DFT results

## amorphous Si₃N₄ with NH₂ and NH surface densities of 4.3 and 4.3 nm⁻², etch step (*N)SiF3 + HF(g) → *NH + SiF4(g) (HF breaking the last Si-N back bond; once the site has reacted with 2 HF), Si site with initial Si-F bond lengths of 1.58, 1.58 and 1.58 Å and Si-N of 1.67 Å, cleavage of the 1.67 Å bond, 1.16 nm² surface cell
transition-state theory on r2SCAN+rVV10 results
remark: this method missed its lab check on barriers; a higher saddle may lie on the way; its edge-sharing tetrahedra may be unusually reactive; one patch of a glass that a learned potential made; one site of one small amorphous model; the surface is metastable, as it has a lower form
log10(r/s⁻¹) for barrier crossing per vacant site from the gas at 1 Torr and 250 °C: -2.2
log10(r/s⁻¹) for barrier crossing per vacant site from the gas at 1 Torr and 600 °C: -0.4
log10 of the forward rate constant (s⁻¹) at 25 °C, starting from the adsorbed reactant: -9.3
log10 of the forward rate constant (s⁻¹) at 250 °C, starting from the adsorbed reactant: 0.1
log10 of the forward rate constant (s⁻¹) at 600 °C, starting from the adsorbed reactant: 5.1